Computed values

CoCu11 in C2/m, #12
functional: r2SCAN+rVV10
density of states within about 0.4 eV of the Fermi energy: 0.333 states/eV per atom
spin polarisation near the Fermi level: -15.62 %
maximum site-projected spin moment: 1.876 Bohr magnetons

YNiS3 in Pnma
functional: SOGGA
density of states within about 0.4 eV of the Fermi energy: 0.456 states/eV per atom

VMoP2 in P63/mmc
functional: r2SCAN
density of states within about 0.4 eV of the Fermi energy: 0.491 states/eV per atom

Fe5Co2Ni5 in C2/m, #12
functional: PBEsol
density of states within about 0.4 eV of the Fermi energy: 0.980 states/eV per atom
spin polarisation near the Fermi level: -43.55 %
maximum site-projected spin moment: 2.664 Bohr magnetons

Co2PtAl4 in C2/m, R-3m order with 100% unlike pairs
functional: LDA
density of states within about 0.4 eV of the Fermi energy: 0.407 states/eV per atom

URh2Ge2 in I4/mmm, #139, uniaxially strained by +2.4% along [100]
functional: PBEsol+SOC
density of states within about 0.4 eV of the Fermi energy: 1.400 states/eV per atom
maximum site-projected spin moment: 1.600 Bohr magnetons
maximum on-site orbital magnetic moment (absolute value): 2.674 Bohr magnetons

Sc2Hf2Pd9Pt3 in Cm, #8
functional: PBEsol
density of states within about 0.4 eV of the Fermi energy: 0.484 states/eV per atom
ΔE relative to the I4/mmm configuration: 1.560 meV per atom

Sr8AuN4 in R-3m, #166
functional: SCAN+rVV10
density of states within about 0.4 eV of the Fermi energy: 0.243 states/eV per atom

Ba2FeCu3Ga10 in Cm
functional: HSE06
density of states within about 0.4 eV of the Fermi energy: 0.271 states/eV per atom

W3GaC2 in P6_3/mmc, #194, (0001) biaxial strain, ε = -1.6%
functional: PBEsol
density of states within about 0.4 eV of the Fermi energy: 0.617 states/eV per atom
strain energy per atom: 9.187 meV per atom
mean in-plane stress σ∥ (positive = tensile): -6.983 GPa

Ag2NiGeSe4 in I-4, no spin
functional: HSE06
density of states within about 0.4 eV of the Fermi energy: 0.547 states/eV per atom
total energy minus that of the run with ferromagnetic starting moments: 1352 meV per Ni atom

Ru2In3Pb in Pmma, #51
functional: PBEsol
density of states within about 0.4 eV of the Fermi energy: 0.592 states/eV per atom
G_Hill: 52.47 GPa
E_Hill: 135.3 GPa
highest phonon frequency at q = 0 for the cell used in the calculation: 234.4 cm⁻¹
ΔE relative to the Fmmm configuration: 2.019 meV per atom
VRH Poisson's ratio: 0.290